{"compound": "Mo3S4Te2", "space_group": "Cm, No. 8", "method": "r2SCAN+rVV10", "calculated E_g [eV]": 0.79}
{"compound": "Y4PdNi intermetallic", "space_group": "C2/c, No. 15", "system": "(001) facet, 7.7 Å thick film", "method": "r2SCAN+rVV10", "calculated E_g [eV]": 0.00}
{"compound": "UFe2CSi", "space_group": "Cmcm, No. 63", "method": "DFT-HSE06", "calculated E_g [eV]": 0.00}
{"compound": "BaPdZn2 intermetallic", "space_group": "R3m, No. 160", "system": "(11-20) facet, 4.4 Å thick film", "method": "HSE12s", "calculated E_g [eV]": 0.00}
{"compound": "Ba2PtPdGa6 intermetallic", "space_group": "R-3m, No. 166", "system": "(11-20) facet, 6.5 Å thick film", "method": "DFT-HSE06", "calculated E_g [eV]": 0.00}
{"compound": "zirconium niobium nitride (ZrNb3N4)", "space_group": "P-6m2, No. 187", "system": "(11-20) facet, 6.0 Å thick film", "method": "DFT-HSE06", "calculated E_g [eV]": 0.00}
{"compound": "hafnium tantalum silicide (HfTaSi)", "space_group": "P4/nmm, No. 129", "system": "(100) facet, 7.6 Å thick film", "method": "DFT-r2SCAN", "calculated E_g [eV]": 0.00}
{"compound": "Ba4Mg4AsP3O2", "space_group": "Amm2", "method": "DFT (LDA)", "calculated E_g [eV]": 0.35}